Computed values

the gas-phase reaction CH2F2 → CH2F + F by a collision-limit estimate on PBE0-D3(BJ) (remark: not checked against measurements) => common logarithm of an upper bound on the high-pressure-limit rate constant in s⁻¹ at 200 °C -36.0, common logarithm of an upper bound on the high-pressure-limit rate constant in s⁻¹ at 300 °C -26.6, common logarithm of an upper bound on the high-pressure-limit rate constant in s⁻¹ at 400 °C -20.0
gas-phase reaction Si(allyl)(NMe2)3 → Si(NMe2)3 + allyl by a collision-limit estimate on CCSD(T)//PBE0-D3(BJ) (remark: not checked against measurements; the program warned about an electronic state) => common logarithm of an upper bound on the high-pressure-limit rate constant in s⁻¹ at 200 °C -15.5, common logarithm of an upper bound on the high-pressure-limit rate constant in s⁻¹ at 300 °C -9.3, common logarithm of an upper bound on the high-pressure-limit rate constant in s⁻¹ at 400 °C -4.9
gas-phase reaction CuCl(NCMe) → CuCl + MeCN, NCMe: acetonitrile by a collision-limit estimate on PBE0-D3(BJ) (remark: not checked against measurements) => common logarithm of an upper bound on the high-pressure-limit rate constant in s⁻¹ at 200 °C -1.6, common logarithm of an upper bound on the high-pressure-limit rate constant in s⁻¹ at 300 °C 1.8, common logarithm of an upper bound on the high-pressure-limit rate constant in s⁻¹ at 400 °C 4.1
the gas-phase reaction Ba(OMe)2 → Ba(OMe) + OMe by a collision-limit estimate on CCSD(T)//PBE0-D3(BJ) (remark: not checked against measurements) => common logarithm of an upper bound on the high-pressure-limit rate constant in s⁻¹ at 200 °C -26.0, common logarithm of an upper bound on the high-pressure-limit rate constant in s⁻¹ at 300 °C -18.6, common logarithm of an upper bound on the high-pressure-limit rate constant in s⁻¹ at 400 °C -13.4
gas-phase reaction [InMe2(OtBu)]2 → 2 InMe2(OtBu) by a collision-limit estimate on ωB97M-V//PBE0-D3(BJ) (remark: not checked against measurements) => common logarithm of an upper bound on the high-pressure-limit rate constant in s⁻¹ at 200 °C -3.6, common logarithm of an upper bound on the high-pressure-limit rate constant in s⁻¹ at 300 °C 0.6, common logarithm of an upper bound on the high-pressure-limit rate constant in s⁻¹ at 400 °C 3.6
the gas-phase reaction AlCl3(PMe3) → AlCl3 + PMe3 by a collision-limit estimate on PBE0-D3(BJ) (remark: not checked against measurements) => common logarithm of an upper bound on the high-pressure-limit rate constant in s⁻¹ at 200 °C 0.1, common logarithm of an upper bound on the high-pressure-limit rate constant in s⁻¹ at 300 °C 3.3, common logarithm of an upper bound on the high-pressure-limit rate constant in s⁻¹ at 400 °C 5.6
gas-phase reaction InMe3(NH3) → InMe3 + NH3 by a collision-limit estimate on PBE0-D3(BJ) (remark: not checked against measurements) => common logarithm of an upper bound on the high-pressure-limit rate constant in s⁻¹ at 200 °C 10.3, common logarithm of an upper bound on the high-pressure-limit rate constant in s⁻¹ at 300 °C 11.4, common logarithm of an upper bound on the high-pressure-limit rate constant in s⁻¹ at 400 °C 12.2
the gas-phase reaction Sn(NH2)2(NMe2)2 → Sn(NH2)2(NMe2) + NMe2 by a collision-limit estimate on CCSD(T)//PBE0-D3(BJ) (remark: not checked against measurements) => common logarithm of an upper bound on the high-pressure-limit rate constant in s⁻¹ at 200 °C -7.5, common logarithm of an upper bound on the high-pressure-limit rate constant in s⁻¹ at 300 °C -2.6, common logarithm of an upper bound on the high-pressure-limit rate constant in s⁻¹ at 400 °C 0.8
gas-phase reaction BMe2(OMe) → BMe2 + OMe by a collision-limit estimate on ωB97M-V//PBE0-D3(BJ) (remark: not checked against measurements) => common logarithm of an upper bound on the high-pressure-limit rate constant in s⁻¹ at 200 °C -43.6, common logarithm of an upper bound on the high-pressure-limit rate constant in s⁻¹ at 300 °C -32.6, common logarithm of an upper bound on the high-pressure-limit rate constant in s⁻¹ at 400 °C -24.9
gas-phase reaction MoO2Cl2(OMe2) → MoO2Cl2 + Me2O by a collision-limit estimate on PBE0-D3(BJ) (remark: not checked against measurements; at the collision or kT/h limit) => common logarithm of an upper bound on the high-pressure-limit rate constant in s⁻¹ at 200 °C 13.0
the gas-phase reaction AlH2(OtBu) → AlH(OtBu) + H by a collision-limit estimate on CCSD(T)//PBE0-D3(BJ) (remark: not checked against measurements) => common logarithm of an upper bound on the high-pressure-limit rate constant in s⁻¹ at 200 °C -22.3, common logarithm of an upper bound on the high-pressure-limit rate constant in s⁻¹ at 300 °C -15.5, common logarithm of an upper bound on the high-pressure-limit rate constant in s⁻¹ at 400 °C -10.7
gas-phase reaction ZrCl2(OiPr)2 → ZrCl2(OiPr) + OiPr by a collision-limit estimate on CCSD(T)//PBE0-D3(BJ) (remark: not checked against measurements) => common logarithm of an upper bound on the high-pressure-limit rate constant in s⁻¹ at 200 °C -34.8, common logarithm of an upper bound on the high-pressure-limit rate constant in s⁻¹ at 300 °C -25.2, common logarithm of an upper bound on the high-pressure-limit rate constant in s⁻¹ at 400 °C -18.4